According to DD-PBE0 on HSE06 geometries, F on O's site next to La on Zr's site in monoclinic ZrO2 (P21/c) (charge +1, spin 1/2, on the O site with 3 Zr at a mean 2.09 Å, about C1 symmetry) (remark: a lower, rearranged state exists) has a net spin on all the F atoms of 0.00 electrons, a net spin on all the La atoms of 0.02 electrons, a net spin on all the O atoms of 1.00 electrons and a net spin on all the Zr atoms of -0.03 electrons.
At the PBEsol on HSE06 geometries level, F on O's site next to N on O's site in HfZrO4 (Pc) (polar orthorhombic phase, Hf and Zr in alternate (001) planes, charge -1, spin 1/2, on the O site with 1 Hf and 2 Zr at a mean 2.11 Å and the O site with 2 Hf and 2 Zr at a mean 2.19 Å, about C1 symmetry) shows a net spin on all the F atoms of 0.01 electrons, a net spin on all the Hf atoms of 0.15 electrons, a net spin on all the N atoms of 0.00 electrons, a net spin on all the O atoms of 0.30 electrons and a net spin on all the Zr atoms of 0.54 electrons.